{"formula": "AlNi₂Sc", "sg": "#194", "xc": "r2SCAN", "magnetic moment per atom [μB per atom]": 0.00}
{"formula": "BePd₆Tl₂", "sg": "#225", "xc": "r2SCAN", "formation enthalpy [eV atom⁻¹]": -0.31}
{"formula": "F₁₄Rb₂Ti₃", "sg": "#174", "xc": "r²SCAN+U", "volumetric mass density [g/cm3]": 2.92, "ΔE vs. competing phases [meV/atom]": 51}
{"formula": "NaO₃P", "sg": "#2", "xc": "r²SCAN0", "theoretical minimum direct band gap [eV]": 8.60, "volumetric mass density [g/cm3]": 2.73, "ΔE vs. competing phases [meV/atom]": -73, "measured": "NaO3P (phase not stated): density 2.484 g/cm³ (sodium hexametaphosphate, glassy or granular)"}
{"formula": "Au₇Hg₂I₁₁", "sg": "#5", "xc": "PBE", "magnetic moment per atom [μB per atom]": 0.00}
{"formula": "BrIn", "sg": "#63", "xc": "r2SCAN", "volumetric mass density [g/cm3]": 4.97, "ΔE vs. competing phases [meV/atom]": -25, "cohesive energy per atom [eV atom⁻¹]": 2.63, "measured": "density 4.96 g/cm³ (orthorhombic, 298 K)"}
{"formula": "Co₂NaO₄", "sg": "#12", "xc": "r2SCAN", "volumetric mass density [g/cm3]": 4.62, "ΔE vs. competing phases [meV/atom]": 19, "cohesive energy per atom [eV atom⁻¹]": 4.57, "N(EF) [per eV per atom]": 0.27}
{"formula": "Eu2Si", "sg": "Pnma", "xc": "r2SCAN", "formation enthalpy [eV atom⁻¹]": -0.53}
{"formula": "AsBiORa₄", "sg": "#129", "xc": "r2SCAN", "volumetric mass density [g/cm3]": 7.32, "ΔE vs. competing phases [meV/atom]": -3, "cohesive energy per atom [eV atom⁻¹]": 3.54}
{"formula": "KAgMoS4", "sg": "I-4", "xc": "r2SCAN", "volumetric mass density [g/cm3]": 3.31, "ΔE vs. competing phases [meV/atom]": 58, "cohesive energy per atom [eV atom⁻¹]": 3.77}
{"formula": "FeLi₂O₃", "sg": "#14", "xc": "r²SCAN+U", "formation enthalpy [eV atom⁻¹]": -1.86}
{"formula": "Li₃Si", "sg": "#8", "xc": "PBE", "formation enthalpy [eV atom⁻¹]": -0.21}
{"formula": "D03-ordered BeFe₃", "xc": "r2SCAN", "V/N [Å3/atom]": 10.9}
{"formula": "BaAg2Ge2", "sg": "I4/mmm", "xc": "r²SCAN+rVV10", "compression modulus [GPa]": 68}
{"formula": "CrB2O6", "sg": "I41", "xc": "HSE06", "theoretical minimum direct band gap [eV]": 4.24}
{"formula": "CdO₄TlV", "sg": "#173", "xc": "r2SCAN", "magnetic moment per atom [μB per atom]": 0.00}